Computed values

- monoclinic SrTaNO₂ [Pm], neutral oxygen vacancy defect (VO) (site 2 of 6), relative to the pure elements, supercell of 30 atoms: r²SCAN formation energy 6.44 eV
- monoclinic La₆CuSe₅ [C2/m], neutral lanthanum vacancy defect (VLa) (site 2 of 2), relative to the pure elements, supercell of 36 atoms: SG4 (remark: doubtful: it includes the strain energy of another functional's geometry) formation energy 3.00 eV
- Ba8RhAu4 [R-3m], neutral Au vacancy (site 1 of 2), 26-atom cell, from the pure elements: rev-vdW-DF2 (remark: doubtful: it includes the strain energy of another functional's geometry) formation energy 0.94 eV
- tetragonal YTiPt₆ [P4/mmm], neutral platinum vacancy defect (VPt) (next to 8 Pt and 4 Ti), relative to the pure elements, supercell of 32 atoms: PBEsol formation energy 2.34 eV
- monoclinic Cd₃Zn₃TeS₃Se₂ [Cm], neutral sulfur vacancy defect (VS) (site 3 of 3), relative to the pure elements, supercell of 36 atoms: r²SCAN formation energy 2.78 eV
- rhombohedral Zr₆CO [R32], neutral zirconium vacancy defect (VZr) (next to 2 O), relative to the pure elements, supercell of 32 atoms: r²SCAN formation energy 2.92 eV
- tetragonal Cd₅S₂Se₃ [I4̄m2], neutral cadmium vacancy defect (VCd) (next to 4 Se), relative to the pure elements, supercell of 30 atoms: PET-OMat-S (machine-learned potential) formation energy 3.20 eV
- trigonal GaAl₅As₂Sb₄ [P3m1], neutral gallium vacancy defect (VGa), relative to the pure elements, supercell of 48 atoms: PBEsol (remark: doubtful) formation energy 1.79 eV
- hexagonal Mg₁₅Sb [P6̄m2], neutral magnesium vacancy defect (VMg) (site 5 of 5), 48-atom supercell, Sb-rich conditions: r²SCAN formation energy 0.70 eV
- rhombohedral Mg₂Fe₃P [R3̄m], neutral phosphorus vacancy defect (VP), relative to the pure elements, supercell of 24 atoms: HSE06 (remark: not the ground state; doubtful: it includes the strain energy of another functional's geometry) formation energy 2.62 eV
- orthorhombic SnGe₁₁ [Pmm2], neutral lithium at an interstitial site (Liᵢ), 24-atom supercell, Ge-rich conditions: PBEsol (remark: doubtful) formation energy 0.02 eV
- tetragonal Ca₂Pt₃PdAl₄ [P4̄m2], neutral platinum vacancy defect (VPt) (4-fold site), relative to the pure elements, supercell of 40 atoms: PBEsol formation energy 2.14 eV
- monoclinic Sn₃Ge₄SeTe₆ [Cm], neutral germanium vacancy defect (VGe) (site 1 of 4), relative to the pure elements, supercell of 42 atoms: PET-OMAD-S (machine-learned potential) (remark: doubtful) formation energy 0.14 eV
- Ti8ZnSb2 [P-1], neutral Ti vacancy (site 2 of 4), 33-atom cell, from the pure elements: optB88-vdW (remark: doubtful: it includes the strain energy of another functional's geometry) formation energy 1.37 eV
- tetragonal BaCo₂B₂ [I4/mmm], neutral boron vacancy defect (VB), relative to the pure elements, supercell of 25 atoms: r²SCAN formation energy 2.55 eV
- double perovskite strontium gallium tantalate [Fm3̄m], neutral oxygen vacancy defect (VO), relative to the pure elements, supercell of 40 atoms: BLYP (remark: doubtful: it includes the strain energy of another functional's geometry) formation energy 5.12 eV
- triclinic Y₃Rh₄In₇ [P1̄], neutral rhodium vacancy defect (VRh) (9-fold site), relative to the pure elements, supercell of 28 atoms: r²SCAN formation energy 0.96 eV
- Ca5TaN4F2 [Amm2], neutral N interstitial, 36-atom cell, from the pure elements: HSE06 (remark: doubtful: it includes the strain energy of another functional's geometry) formation energy -2.88 eV
- tetragonal BaSr₂Zn [P4mm], neutral strontium vacancy defect (VSr) (12-fold site), relative to the pure elements, supercell of 32 atoms: MACE-MPA-0 (machine-learned potential) formation energy 0.68 eV
- rhombohedral Na₂Li₂SrP₂ [R3̄m], neutral sodium-on-lithium antisite defect (NaLi), relative to the pure elements, supercell of 49 atoms: r²SCAN formation energy 0.78 eV
- trigonal Si₅C₃ [P3m1], neutral lithium at an interstitial site (Liᵢ), 32-atom supercell, Si-rich conditions: HSE06 (remark: doubtful: it includes the strain energy of another functional's geometry) formation energy 0.57 eV
- tetragonal Pd₂AuZn [P4/mmm], neutral palladium-on-zinc antisite defect (PdZn), relative to the pure elements, supercell of 32 atoms: PBEsol formation energy 1.34 eV
- Mg2NiCu3 [R-3m], neutral Cu vacancy, 24-atom cell, from the pure elements: vdW-DF-cx (remark: doubtful: it includes the strain energy of another functional's geometry) formation energy 1.46 eV
- rhombohedral Ti₃Ta₂Al₂C₃ [R3̄m], neutral titanium vacancy defect (VTi) (3-fold site), relative to the pure elements, supercell of 40 atoms: HSE06 (remark: doubtful: it includes the strain energy of another functional's geometry) formation energy 6.52 eV
- tetragonal SnGe₂Si₅ [I4̄2m], neutral silicon-on-germanium antisite defect (SiGe), relative to the pure elements, supercell of 32 atoms: LDA (remark: doubtful: it includes the strain energy of another functional's geometry) formation energy 0.01 eV
- tetragonal Ca₂Pt₄Al₃Si [P4̄m2], neutral calcium-on-platinum antisite defect (CaPt) (site 1 of 3), relative to the pure elements, supercell of 30 atoms: HSE06 (remark: doubtful: it includes the strain energy of another functional's geometry) formation energy 3.50 eV
- monoclinic La₃GaO [C2/m], neutral lanthanum vacancy defect (VLa) (15-fold site), relative to the pure elements, supercell of 30 atoms: PBEsol formation energy 2.36 eV
- tetragonal Zr₂Ru₃In [P4/mmm], neutral carbon at an interstitial site (Cᵢ), relative to the pure elements, supercell of 24 atoms: optB88-vdW (remark: doubtful: it includes the strain energy of another functional's geometry) formation energy 1.21 eV
- YNi2Ga [P63/mmc], neutral C interstitial, 32-atom cell, from the pure elements: OFR2 (remark: doubtful: it includes the strain energy of another functional's geometry) formation energy 0.40 eV
- Ga7AlP4As4 [R3m], neutral As vacancy (site 1 of 4), 48-atom cell, from the pure elements: SCAN+rVV10 (remark: doubtful: it includes the strain energy of another functional's geometry) formation energy 3.50 eV
- cubic ZnGaBi [F4̄3m], neutral gallium vacancy defect (VGa), relative to the pure elements, supercell of 24 atoms: r²SCAN (remark: doubtful) formation energy -0.09 eV
- tetragonal VMnNi₁₄ [P4/mmm], neutral vanadium-on-nickel antisite defect (site 5 of 5), relative to the pure elements, supercell of 32 atoms: r²SCAN+rVV10 (remark: doubtful: it includes the strain energy of another functional's geometry) formation energy -0.23 eV